Calculations on an O atom (bonded to 1 Ga and 2 Zn; 2.49 Å from the defect) at an O vacancy holding two H (charge +2; as one H on metal and a hydroxyl; the missing O was bonded to 2 In, 1 Ga and 1 Zn; nearest metals In at 2.0 Å, Zn at 2.1 Å, Ga at 2.3 Å, In at 2.8 Å and Zn at 3.2 Å) in InGaZnO4 with an amorphous structure with DFT-r2SCAN (remark: such values missed their lab check; a learned potential made the glass) yield a quadrupole coupling C_Q of ¹⁷O of 5.69 MHz and a field-gradient asymmetry η of 0.17.
Calculations on one NH3 molecule in P-doped silica glass (PSG, atomic P/Si = 1/8, Si32P4O74 supercell) (passing through a ring of 8 Si and 8 O at one periodic cell's bottleneck, centred 1.89 Å from the nearest atom of the undisturbed structure, closest contact 1.95 Å between H of the gas and O of the glass) with transition-state theory on r2SCAN+rVV10 (remark: not checked against measurements; the glass is a bond-switching model; a lower path may be missing; uncertain by an order of magnitude or more; a real film may be far more permeable) yield a log10 of the permeability in mol/(m s Pa) (that cell's, dilute gas, 200 °C) of -22.4, a log10 of the permeability in mol/(m s Pa) (that cell's, dilute gas, 400 °C) of -20.3 and a log10 of the permeability in mol/(m s Pa) (that cell's, dilute gas, 900 °C) of -18.2.
With r2SCAN+rVV10 on rescaled r2SCAN geometries, we obtain for an interstitial chlorine atom (Cl(i)) in cubic Rh (Fm-3m) (Cl absorbed from Cl2 gas into its preferred site, coordinated to 6 Rh) (remark: not checked against measurements; the small cell strains the interstitial, raising its energy) a solution energy (without zero-point energy) of 5.25 eV and a solution energy (with zero-point energy from r2SCAN) of 5.31 eV.
Calculations on the Na–Ta pair (neutral atoms, isolated) (lowest electronic state found, classical scattering, repulsive part of the potential, vs. center-of-mass energy) with scalar-relativistic Hartree-Fock (remark: not checked against measurements) yield a momentum-transfer cross section (at 100 eV) of 3.67 Å², a momentum-transfer cross section (at 300 eV) of 2.10 Å², a momentum-transfer cross section (at 1000 eV) of 1.08 Å² and a momentum-transfer cross section (at 3000 eV) of 0.541 Å².
With transition-state theory on HSE06-D3(BJ)//r2SCAN+rVV10, we obtain for the reaction butanal → butanal* (bound by its C and its O) on amorphous TiO2 with 4.1 OH per nm² (1.46 nm² cell, gas at 10 Pa) (remark: r2SCAN+rVV10 missed its lab check on sticking probabilities; one patch of a glass that a learned potential made; the product can fall back, so it assumes a further step that takes 1 s; with estimated vibrations) a log10 of the net rate per site in s⁻¹, ignoring competing reactions (150 °C) of -7.0, a log10 of the net rate per site in s⁻¹, ignoring competing reactions (250 °C) of -8.2, a log10 of the net rate per site in s⁻¹, ignoring competing reactions (350 °C) of -9.2 and a log10 of the net rate per site in s⁻¹, ignoring competing reactions (450 °C) of -9.9.
With HISS, we obtain for an O vacancy near the interface in HfO2/SiO2/Si(001) (2.7 Å into the amorphous SiO2 from interface 2, the first interface of SiO2 with HfO2, at a site bonded to 2 Si) (remark: one site in one model; not converged with the cell's size; the same calculation in HSE06 missed its lab check) a transition level above valence band of Si (+2/0) of 0.15 eV.
With transition-state theory on r2SCAN+rVV10, we obtain for the reaction [C6H6N]* + HfCp2Cl2 → Cl* + [C6H6N]Hf(C5H5)2Cl (HfCp2Cl2 = dichlorobis(cyclopentadienyl)hafnium) at a full inhibitor layer of aniline (bound by aniline + OH* → C6H6N* + H2O; 4.2 per nm²) on amorphous HfO2 with 6.7 OH per 100 Å² of surface (1.19 nm² supercell, gas pressure 10 Pa) (remark: not checked against measurements; one patch of a glass that a learned potential made; with estimated vibrations) a log10 of the rate constant of desorption of the gaseous product in s⁻¹ (250 °C) of 7.8 and a log10 of the reaction probability per collision (250 °C) of -19.5.
Calculations on gaseous GaHMeCl⁻ (doublet, anion of: chlorohydrido(methyl)gallium) with ωB97X-D3(BJ) yield a Hirshfeld charge on the Ga atom of -0.02 e, a Hirshfeld charge on the lone H on the central Ga of -0.21 e, a Hirshfeld charge on the methyl ligand of -0.32 e, a Hirshfeld charge on the Cl atom of -0.45 e, a Hirshfeld spin population on the Ga atom of 0.75 and a Hirshfeld spin population on the lone H on the central Ga of 0.08.